crystal & symmetry & system & functional & result \\
\hline
ordered NiGe0.5Si0.5 & #11 & +1.6% (100) biaxial strain, out-of-plane dimension fixed & r2SCAN meta-GGA & electronic DOS in a window of about ±0.2 eV centered on the Fermi energy 0.289 states/eV per atom \\
cubic barium titanate & - & +3.6% shear deformation between [001] and [110] & GGA-PBE & average nearest-neighbour interatomic distance 2.170 Å; minimum distance from Ti to its nearest neighbors 2.011 Å; first-shell Ti bond distance (max.) 2.011 Å \\
In2CO & #74 & - & GGA-PBE & calculated energy band gap 0.0 eV \\
PbBi5 & #189 & at 6 GPa & GGA-PBEsol & cell parameter a 5.933 Å; c-axis lattice parameter 5.436 Å; calculated density 12.55 g cm⁻³; average nearest-neighbour interatomic distance 3.361 Å; minimum distance from Pb to its nearest neighbors 3.363 Å; first-shell Pb bond distance (max.) 3.425 Å \\